DFT results

With PBEsol on HSE06 geometries, we obtain for Al on C's site next to a vacancy of C in C (space group Fd-3m) (charge 0, spin 1/2, about Cs symmetry, nucleus: C with 3 C at 1.51 to 1.53 Å and 1 Al at 1.98 Å, 4.04 Å from the atom with the most spin) an isotropic ¹³C hyperfine coupling constant of 53.7 MHz, a dipolar ¹³C hyperfine coupling constant T (A∥ = a_iso + 2T) of 18.5 MHz and a spin-up minus spin-down electron count in the atom's Voronoi cell of 0.162 electrons.
Calculations on the magnesium–magnesium complex (MgSi–MgSi) in 4H-silicon carbide (space group P6₃mc) (4H polytype, charge -1, spin 3/2, on the hexagonal site of Si and the quasi-cubic site of Si, about C1 symmetry, nucleus: C with 3 Si at 1.82 to 1.84 Å and 1 Mg at 2.10 Å, 3.21 Å from the atom with the most spin) with PBEsol on HSE06 geometries yield an isotropic ¹³C hyperfine coupling constant of 6.51 MHz, a dipolar ¹³C hyperfine coupling constant T (A∥ = a_iso + 2T) of 5.27 MHz and a spin-up minus spin-down electron count in the atom's Voronoi cell of 0.185 electrons.